First-principles data

| Crystal | Symmetry | Functional | Result |
|---|---|---|---|
| monoclinic MnPuO4(OH)2 | Cm | DFT-r2SCAN | saturation magnetic polarisation Js 0.54 T |
| monoclinic Rb3K3CrBr8 | C2/m | r2SCAN+U+rVV10 | saturation magnetic polarisation Js 0.082 T |
| triclinic NaPbCu2Cl6 | P1 | r2SCAN+rVV10 | saturation magnetic polarisation Js 0.053 T; spin polarization at EF -100 % |
| Cr2AsSe | P-6m2 | DFT-r2SCAN | saturation magnetic polarisation Js 1.13 T; spin polarization at EF 98 % |
| monoclinic Tl2U3SbO12 | C2/m | r2SCAN+U | saturation magnetic polarisation Js 0.035 T |
| tetragonal MgPd6Pt | P4/mmm | DFT-r2SCAN | saturation magnetic polarisation Js 0.12 T; spin polarization at EF -35 % |
| LiSc3Br8 | R-3m | r2SCAN+rVV10 | saturation magnetic polarisation Js 0.073 T; spin polarization at EF 100 % |
| monoclinic FeIrS4 | P2_1/c | DFT-r2SCAN | saturation magnetic polarisation Js 0.058 T; spin polarization at EF 55 % |